reaction Ru(dmpd)2* → Ru(CH3C(CH)CHC(CH2)CH3)(dmpd)* + H* on Ru(0001), dmpd: 2,4-dimethylpentadienyl / RPBE//rev-vdW-DF2 (remark: the barrier may be too low, as DFT didn't follow the whole path; no saddle, as the path falls straight to the products; the reactant is unbound in this method, so this means little) / energy of the proposed path's top above the adsorbed reactant: 0.61 eV
HCOOH(ads) → CHOH(ads) + O(ads) on Mo(110) at a F precoverage of 10.7 nm⁻², cell cross-section 1.12 nm^2 / RPBE//rev-vdW-DF2 (remark: the layer rearranges into a higher form than its reference, and a lower one may exist; the layer has a lower arrangement that the search missed; the barrier may be far too high, as the top wasn't joined to the reactant; no saddle, as the path falls straight to the products) / energy of the proposed path's top above the adsorbed reactant: 0.43 eV / energy of the proposed path's top above the separately adsorbed products: 1.44 eV
decomposition of surface-bound AlH3Cl to surface-bound AlH2Cl and hydrogen adatom on Ir(111) / optB88-vdW//rev-vdW-DF2 (remark: the same calculation in rev-vdW-DF2 missed its lab check; a bond is so stretched that an adsorbate may be little more than its pieces; no saddle was found on the path) / energy of the proposed path's top above the adsorbed reactant: 0.17 eV